ZrWC2 (P-6m2), Hf substituting for Zr, 11.1% Hf by DFT-PBEsol → average DOS within approximately ±0.4 eV of the Fermi level 0.583 states/eV per atom
iron oxychloride (Pmmn), 2D sheet, 1 layer by rVV10 (remark: not the ground state) → energy of cleavage 0.30 J m-2
CuPt-ordered Ga0.5Al0.5As(11-20) surface (R3m), 6.0 Å film by DFT (LDA) → electron affinity 5.18 eV
Hf3NbO8 (Pmm2), neutral F_i, 24-atom cell, from the pure elements by DFT-PBE → formation energy -2.69 eV